Simulation summary

crystal  case  method  remark  thermodynamic transition level ε(-1/-2) relative to the valence band maximum of amorphous InGaZnO4 [eV]
N substituting for O, with F added, near the a-SiO2/a-InGaZnO4 interface  z = 3.0 Å into amorphous InGaZnO4, with z = 0 at interface 1  r2SCAN  one site in one model; a metastable level in HSE06; the glass itself may hold the carrier; its depth differs with its charge; the same calculation in HSE06 missed its lab check  1.17